- N vacancy close to the GaN(0001)/HfO<sub>2</sub> interface, 0.9 Å into the GaN from interface 2, the N face, (000-1), of GaN against HfO2, total charge +2, reaction: H in the N vacancy → the vacancy + H on a nearby anion: HSE06 + transition-state theory with a kT/h prefactor (remark: one path at one site in one model; the products have a lower arrangement; not checked against measurements) log10(k<sub>rev</sub>/s⁻¹) with zero-point energy correction at 125 °C 0.5, log10(k<sub>rev</sub>/s⁻¹) with zero-point energy correction at 400 °C 5.8
- •Ge≡Si3 dangling-bond center close to the SiO<sub>2</sub>/relaxed Si<sub>0.75</sub>Ge<sub>0.25</sub>(001) interface, 0.5 Å into the Si0.75Ge0.25 from interface 2, total charge +1, reaction: Ge-H + H in a bond of the channel → bare Ge + H2: HSE06 + transition-state theory with a kT/h prefactor (remark: one path at one site in one model; may include a change elsewhere in the stack; this method missed its lab check) log10(k<sub>rev</sub>/s⁻¹) with zero-point energy correction at 125 °C 5.5, log10(k<sub>rev</sub>/s⁻¹) with zero-point energy correction at 400 °C 8.8
- •Si≡N3 defect near the interface of Si<sub>3</sub>N<sub>4</sub> on polar-face Al<sub>0.25</sub>Ga<sub>0.75</sub>N, 5.1 Å into the amorphous Si3N4 from interface 2, the N face, (000-1), of Al0.25Ga0.75N against Si3N4, total charge 0, reaction: Si• + NH3 → Si-NH2 + H: HISS + transition-state theory with a kT/h prefactor (remark: one path at one site in one model; the bonds that change differ from those named; an end point may not be fully relaxed; not checked against measurements) log10(k<sub>rev</sub>/s⁻¹) with zero-point energy correction at 125 °C 7.4, log10(k<sub>rev</sub>/s⁻¹) with zero-point energy correction at 400 °C 9.9
- an O vacancy near the interface of amorphous Hf0.5Zr0.5O2 on amorphous SiO2, 1.9 Å into the amorphous Hf0.5Zr0.5O2 from interface 1, total charge +1, reaction: H in the O vacancy → the vacancy + H on a nearby anion: HSE06 + transition-state theory with a kT/h prefactor (remark: one path at one site in one model; the products have a lower arrangement; not checked against measurements) log10(k<sub>rev</sub>/s⁻¹) with zero-point energy correction at 125 °C 9.5, log10(k<sub>rev</sub>/s⁻¹) with zero-point energy correction at 400 °C 11.1
- threefold As with two Ga and one As neighbour, carrying a dangling bond, near the interface of Al<sub>2</sub>O<sub>3</sub> on As-terminated GaAs(001), 1.2 Å into the GaAs from interface 1, the upper As-terminated (001) face of GaAs against Al2O3, total charge 0, reaction: As• + HF → As-F + H: r2SCAN + transition-state theory with a kT/h prefactor (remark: one path at one site in one model; the released atom ends up bonded, not free; an end point may not be fully relaxed; more than one step, with one saddle converged; not checked against measurements) log10(k<sub>rev</sub>/s⁻¹) with zero-point energy correction at 125 °C 1.5, log10(k<sub>rev</sub>/s⁻¹) with zero-point energy correction at 400 °C 6.4